Calculated properties

Formula  System  Functional  Remark  Quadrupole interaction constant C_Q of the ⁷¹Ga nucleus [MHz]
amorphous oxide of Ga and Zn in the atomic ratio 5:1  Ga atom (bonded to 4 O; 3.29 Å from the defect) at interstitial H (charge -1; as a hydroxyl; nearest metals Ga at 2.4 Å, Ga at 2.5 Å, Ga at 2.8 Å, Ga at 3.0 Å and Ga at 3.2 Å)  LAK on r²SCAN geometries  such values missed their lab check; a learned potential made the glass; metals trap two of the electrons; includes a lasting rearrangement of the glass  21.2
amorphous oxide with a metal composition of In:Ga:Zn = 1:4:1  Ga atom (bonded to 4 O and 1 H; to 4 O without the defect; 1.75 Å from the defect) at interstitial H (charge -1; as H on metal; nearest metals Ga at 1.7 Å, Ga at 1.8 Å, Ga at 2.7 Å, Ga at 2.9 Å and Zn at 3.2 Å)  LAK on r²SCAN geometries  such values missed their lab check; a learned potential made the glass; usually not the lowest form at this charge  9.6